DFT results

| crystal | space group | system | method | remark | result |
|---|---|---|---|---|---|
| Al₂O₃ on In₃GaZn₂O₈ (both amorphous) | - | added Sn atom (bonded to 6 O at 2.03 to 2.12 Å; 6.6 Å into the amorphous In3GaZn2O8 from the interface) at Sn on In's site with added H (charge +2; 7.1 Å into the amorphous In3GaZn2O8 from the interface) in a stack | r2SCAN ΔSCF on HSE06 geometries | atoms' shifts narrowly missed their lab check; one small model of the interface | XPS binding energy of Sn 3d5/2 from the valence-band edge of amorphous In₃GaZn₂O₈, with single-line calibration to experiment 485.29 eV |
| MoSi₂ | I4/mmm, tetragonal | Sc replacing Mo at a stacking fault with (110) fault plane, rigid-body shift (1/4)[11̄1] | r²SCAN | - | Bader charge of Sc at the site nearest the fault plane 1.29 e; dNN(Sc), site closest to fault plane 2.577 Å; Q_Bader(Sc), far from the fault 1.31 e; Sc nearest-neighbour distance far from the fault plane 2.618 Å; defect relaxation volume away from the fault, in the bulk-like region 6.8 Å3 |